{"compound": "HfTi₂Fe₃IrRh₂Ga₃", "space_group": "Cm, monoclinic", "method": "OFR2", "remark": "doubtful: it includes the strain energy of another functional's geometry", "energy of mixing from HfTi2Fe3Rh3Ga3 and HfTi2Fe3Ir3Ga3 in the Imm2 structure [meV/atom]": -0.885}